Calculated properties

1. CoNiGa2 intermetallic in P4mm, no. 99: MACE-MPA-0 (machine-learned potential) enthalpy of formation -0.33 eV atom⁻¹
2. strontium lutetium iron oxide Sr2LuFeO6 in Fm-3m, no. 225: DFT-PBEsol enthalpy of formation -2.53 eV atom⁻¹
3. potassium hafnium lead oxide KHf2PbO6 in C2/c, no. 15: MACE-MPA-0 (machine-learned potential) enthalpy of formation -2.69 eV atom⁻¹
4. Sc5AgSeS7 in R3m, no. 160: DFT-HSE06 enthalpy of formation -1.88 eV atom⁻¹
5. rubidium lead bromide Rb2PbBr4 in C2/m, no. 12: DFT-PBEsol enthalpy of formation -1.51 eV atom⁻¹
6. NiPd4Se in C2/m: DFT-r2SCAN enthalpy of formation -0.01 eV atom⁻¹
7. TiFe5Co3 in Imm2: SevenNet-l3i5 (machine-learned potential) enthalpy of formation -0.18 eV atom⁻¹
8. CoAg7 intermetallic in Fm-3m, no. 225: DFT-HSE06 (remark: not the ground state) enthalpy of formation 0.04 eV atom⁻¹
9. MgPd4Zn3 intermetallic in P4/mmm, no. 123: DFT-r2SCAN enthalpy of formation -0.64 eV atom⁻¹
10. magnesium lead selenide MgPb5Se6 in R32, no. 155: DFT-r2SCAN enthalpy of formation -0.67 eV atom⁻¹
11. lead magnesium selenide PbMg5Se6 in C2/m, no. 12: MACE-MPA-0 (machine-learned potential) enthalpy of formation -1.09 eV atom⁻¹
12. Cu3P2O8 in P-1, no. 2: DFT-PBEsol (remark: not the ground state) enthalpy of formation -1.47 eV atom⁻¹; vs experimental value: formation enthalpy = -2231.4 kJ/mol (298 K)
13. iron telluride FeTe in P6_3/mmc, no. 194: PET-OMat-S (machine-learned potential) enthalpy of formation 0.08 eV atom⁻¹
14. Au2GeO3 in Imm2, no. 44: RPA@r2SCAN enthalpy of formation -0.56 eV atom⁻¹
15. iron aluminum nitride Fe7AlN2 in P4/mmm, no. 123: SCAN (remark: doubtful) enthalpy of formation -0.19 eV atom⁻¹
16. LiAlZr2O6 in Pmm2: DFT-PBEsol enthalpy of formation -2.89 eV atom⁻¹